Q: What does transition-state theory on optB88-vdW//r2SCAN+rVV10 give for tetrakis(dimethylamido)hafnium adsorbed on amorphous HfO<sub>2</sub> with 6.7 × 10¹⁴ F atoms/cm² (1.19 nm² cell) (remark: not checked against measurements; one patch of a glass that a learned potential made; the slab has a lower form)?
A: The k<sub>B</sub> T² d ln k<sub>des</sub>/dT for molecular desorption at 250 °C is 2.57 eV, the log10[k<sub>des</sub>,mol (s⁻¹)] at 150 °C is -7.4, the log10[k<sub>des</sub>,mol (s⁻¹)] at 250 °C is -1.6, the log10[k<sub>des</sub>,mol (s⁻¹)] at 350 °C is 2.4 and the log10[k<sub>des</sub>,mol (s⁻¹)] at 450 °C is 5.2.

Q: What does transition-state theory on r2SCAN+rVV10 give for tetrakis(dimethylamido)hafnium adsorbed on a full inhibitor layer of dichlorodimethylsilane (bound by SiMe2Cl2 → SiC2H6* + 2 Cl*; 2.0 per nm²) on bare W(110) (1.48 nm² cell) (remark: not checked against measurements; the inhibitors move aside, over an unknown barrier; with estimated vibrations)?
A: The k<sub>B</sub> T² d ln k<sub>des</sub>/dT for molecular desorption at 250 °C is 0.74 eV, the log10 of the desorption prefactor of the molecularly adsorbed species in s⁻¹ at 250 °C is 19.1, the log10[k<sub>des</sub>,mol (s⁻¹)] at 150 °C is 10.2, the log10[k<sub>des</sub>,mol (s⁻¹)] at 250 °C is 11.9 and the log10[k<sub>des</sub>,mol (s⁻¹)] at 350 °C is 13.1.

Q: What does transition-state theory on rev-vdW-DF2//r2SCAN+rVV10 give for bis(ethylcyclopentadienyl)ruthenium adsorbed on a full inhibitor layer of benzoic acid (bound by PhCOOH + OH* → C7H5O2* + H2O; 3.4 per nm²) on amorphous SiO<sub>2</sub> with 4.1 OH/nm² (1.45 nm² cell) (remark: not checked against measurements; one patch of a glass that a learned potential made; the slab has a lower form; with estimated vibrations)?
A: The k<sub>B</sub> T² d ln k<sub>des</sub>/dT for molecular desorption at 250 °C is 0.58 eV, the log10[k<sub>des</sub>,mol (s⁻¹)] at 150 °C is 11.3 and the log10[k<sub>des</sub>,mol (s⁻¹)] at 250 °C is 12.7.

Task: estimate the transition-state theory on optB88-vdW//r2SCAN+rVV10 result for bis(hexafluoroacetylacetonato)copper adsorbed on a full inhibitor layer of butanethiol (bound by BuSH → C4H9S* + ½ H2; 6.1 per nm²), less one molecule per cell, on clean Cu(111) (1.48 nm² cell) (remark: not checked against measurements; the adsorbed precursor is ionized, so this holds only at about one per cell; with estimated vibrations).
Answer: k<sub>B</sub> T² d ln k<sub>des</sub>/dT for molecular desorption at 250 °C 1.45 eV, log10[k<sub>des</sub>,mol (s⁻¹)] at 150 °C 1.5, log10[k<sub>des</sub>,mol (s⁻¹)] at 250 °C 4.8 and log10[k<sub>des</sub>,mol (s⁻¹)] at 350 °C 7.1

Q: What does transition-state theory on r2SCAN+rVV10 give for bis(cyclopentadienyl)cobalt adsorbed on a full inhibitor layer of bis(dimethylamino)dimethylsilane (bound by SiMe2(NMe2)2 → SiC6H17N2* + ½ H2; 1.9 per nm²), less one molecule per cell, on bare Ru(0001) (1.57 nm² cell) (remark: not checked against measurements; with estimated vibrations)?
A: The k<sub>B</sub> T² d ln k<sub>des</sub>/dT for molecular desorption at 250 °C is 1.47 eV, the log10 of the desorption prefactor of the molecularly adsorbed species in s⁻¹ at 250 °C is 17.8, the log10[k<sub>des</sub>,mol (s⁻¹)] at 150 °C is 0.2, the log10[k<sub>des</sub>,mol (s⁻¹)] at 250 °C is 3.6 and the log10[k<sub>des</sub>,mol (s⁻¹)] at 350 °C is 5.9.

Q: What does transition-state theory on optB88-vdW//r2SCAN+rVV10 give for Mo(CO)6 adsorbed on a full inhibitor layer of N,N-dimethylaniline (bound by PhNMe2 → C8H10N* + ½ H2; 2.2 per nm²), less one molecule per cell, on bare TiN(100) surface (1.78 nm² cell) (remark: not checked against measurements; its electronic state is in doubt; with estimated vibrations)?
A: The k<sub>B</sub> T² d ln k<sub>des</sub>/dT for molecular desorption at 250 °C is 1.55 eV, the log10[k<sub>des</sub>,mol (s⁻¹)] at 150 °C is 0.5, the log10[k<sub>des</sub>,mol (s⁻¹)] at 250 °C is 4.0 and the log10[k<sub>des</sub>,mol (s⁻¹)] at 350 °C is 6.4.

Q: What does transition-state theory on r2SCAN+rVV10 give for MoCl5 adsorbed on a full inhibitor layer of (dimethylamino)dimethyl(3,3,3-trifluoropropyl)silane (bound by SiMe2(C2H4CF3)(NMe2) → SiC7H15NF3* + ½ H2; 2.0 per nm²), less one molecule per cell, on clean Mo(110) (1.54 nm² cell) (remark: not checked against measurements; with estimated vibrations)?
A: The k<sub>B</sub> T² d ln k<sub>des</sub>/dT for molecular desorption at 400 °C is 6.74 eV, the log10 of the desorption prefactor of the molecularly adsorbed species in s⁻¹ at 400 °C is 18.1, the log10[k<sub>des</sub>,mol (s⁻¹)] at 250 °C is -46.9, the log10[k<sub>des</sub>,mol (s⁻¹)] at 400 °C is -32.4 and the log10[k<sub>des</sub>,mol (s⁻¹)] at 550 °C is -23.2.